DFT results

| crystal | system | theory | remark | trap energy E<sub>T</sub> − E<sub>V</sub> for the 0/-2 transition, with respect to the a-La<sub>2</sub>O<sub>3</sub> valence band [eV] |
|---|---|---|---|---|
| near-interfacial V_O defect containing 2 added F atoms, a-La<sub>2</sub>O<sub>3</sub> on a-SiO<sub>2</sub> | at a depth of 0.5 Å in amorphous La<sub>2</sub>O<sub>3</sub> from interface 1 | TASK | one site in one model; the same calculation in HSE06 missed its lab check | 3.44 |